DFT results

Compound & Space group & System & Functional & Result \\
\hline
BZO (BaZrO$_{3}$) & I4/mcm, no. 140 & substitutional Y impurity at the Ba site, 1 in every 8 substituted & r²SCAN & lattice constant a 5.919 Å; lattice constant c 8.424 Å; change in volume per atom -0.740 % \\
Ta$_{3}$Mo & P4/nmm, no. 129 & - & r²SCAN & lattice constant a 3.241 Å; lattice constant c 13.18 Å \\
MgCrPd$_{6}$ & P4/mmm, no. 123 & - & r²SCAN & lattice constant a 3.904 Å; lattice constant c 7.846 Å \\
B2 RuAl & Pm-3m & Be substituting for Ru, 1 in 16 & r²SCAN & lattice constant a 2.978 Å; mean distance from the doped site to its 8 nearest neighbours 2.629 Å; change in volume per atom -0.423 % \\